DFT results

Q: What does HSE06 give for the (110) surface of Ag2SnTiS4 [Pmn21] (10.5 Å film)?
A: The calculated band gap is 2.22 eV.

Q: What does PBEsol give for the (001) surface of ErCoSi2 [Cmcm] (3.9 Å film)?
A: The calculated band gap is 0.00 eV.

Task: estimate the TM result for InGaTe [No. 156].
Answer: calculated band gap 0.00 eV

Q: What does rev-vdW-DF2 give for a Ti$_5$WGe$_2$Si$_2$(100) slab [No. 65] (5.3 Å thin film)?
A: The calculated band gap is 0.00 eV.

Task: estimate the PBEsol result for a (10-10) film of HfRhAs (about 11 Å thick (on the ordered crystal's own axes), with Zr for the outermost Hf).
Answer: calculated band gap 0.00 eV

Task: estimate the HSE06 result for a CoSn$_4$(100) slab [No. 125] (6.2 Å thin film).
Answer: calculated band gap 0.00 eV

Task: estimate the HSE06 result for a Ta$_2$Al(001) slab [No. 141] (6.5 Å thin film).
Answer: calculated band gap 0.00 eV
When bulk Ta2Al (P42/mnm) is measured, the band gap is 0 eV (metallic, no gap).

Task: estimate the MS1 result for ordered MgS$_{0.5}$Te$_{0.5}$ [No. 122].
Answer: calculated band gap 3.26 eV

Task: estimate the HSE06 result for Sc5ZrRh4 [P4/mmm].
Answer: calculated band gap 0.00 eV

Task: estimate the r²SCAN result for the (110) surface of Y2ZnAl [Fm-3m] (10.0 Å film).
Answer: calculated band gap 0.00 eV

Task: estimate the r2SCAN+rVV10 result for the (010) surface of Sc3RhGaAl2Sn2 [Amm2] (12.0 Å film).
Answer: calculated band gap 0.00 eV

Task: estimate the HSE06 result for ZrHf$_2$S [No. 63].
Answer: calculated band gap 0.00 eV

Q: What does HSE06 give for the (11-20) surface of LiBaBi [P63/mmc] (9.9 Å film)?
A: The calculated band gap is 0.92 eV.

Task: estimate the HSE06 result for a (10-10) film of MgCd2S3 (about 10 Å thick ({211} on the underlying cubic axes), with Mn for the outermost Cd).
Answer: calculated band gap 2.05 eV

Task: estimate the HSE06 result for MgLaSi$_2$ [No. 141].
Answer: calculated band gap 0.00 eV

Q: What does HSE06 give for Rh$_5$NiAl$_6$ [No. 71]?
A: The calculated band gap is 0.00 eV.

Task: estimate the r²SCAN result for a Mn$_2$IrAl(110) slab [No. 216] (8.3 Å thin film).
Answer: calculated band gap 0.00 eV

Q: What does HSE06 give for Tl$_5$AgO$_2$S [No. 123]?
A: The calculated band gap is 0.00 eV.

Q: What does r2SCAN+D3(BJ) give for a sheet of ScBr2I [C2/m] (2 layers)?
A: The calculated band gap is 2.91 eV.

Q: What does LDA give for the (001) surface of YAu4 [C2/m] (9.4 Å film)?
A: The calculated band gap is 0.00 eV.

Task: estimate the r²SCAN result for an IrCo$_2$(11$\bar{2}$0) slab [No. 187] (6.5 Å thin film) (remark: not the ground state).
Answer: calculated band gap 0.00 eV

Task: estimate the PBEsol+DMFT result for a LiCrGe$_2$O$_6$(001) slab [No. 15] (10.2 Å thin film).
Answer: calculated band gap 2.14 eV

Task: estimate the HSE06 result for a NaPoSe$_2$(101) slab [No. 141] (16.0 Å thin film).
Answer: calculated band gap 0.00 eV

Q: What does HSE12s give for an InAl$_2$As$_3$(110) slab [No. 36] (12.3 Å thin film)?
A: The calculated band gap is 2.04 eV.